Computed values

[hybrid DFT (HSE06)] Na2In2B2P4O16(OH)2 (P21/c, monoclinic): computed lowest direct bandgap = 6.38 eV, computed E_gap with SO coupling = 6.38 eV
[r2SCAN+U] Li2MoOF5 (Cm, monoclinic): electron effective mass along a = 7.4 m_e, electron effective mass m_e* along the b direction = 28 m_e
[r2SCAN+rVV10] Tl2(C2H2O4)(C2O4) (P21/c, monoclinic): electron band mass = 3.10 m_e
[DFT (r2SCAN)] Hf4AlAsN2 (P-6m2, hexagonal): 4p-projected electron count per As site in the occupied bands = 3.6, centroid of the occupied As 4p PDOS (E_F = 0) = -3.81 eV, 2p-projected electron count per N site in the occupied bands = 4.0, centroid of the occupied N 2p PDOS (E_F = 0) = -5.87 eV
[DFT (r2SCAN)] Ca2AlTaO6 (P21/c): Bader partial charge averaged over Ca sites = 1.60 e, Bader partial charge averaged over Al sites = 2.60 e, Bader partial charge averaged over Ta sites = 2.98 e, Bader partial charge averaged over O sites = -1.46 e
[r2SCAN+rVV10] potassium thallium arsenide K2TlAs (P21/m, monoclinic): energy above hull (E_hull) = 0.0 meV per atom, E_coh = 2.25 eV per atom, ρ = 4.29 g/cm³, SOC-corrected formation energy = -0.448 eV per atom
[DFT (r2SCAN)] intermetallic ScMg2Ga3 (P4/mmm, tetragonal): formation enthalpy = -0.28 eV per atom
[DFT (r2SCAN)] V (P63/mmc, hexagonal): V-3d N(E_F) per eV per V atom = 0.50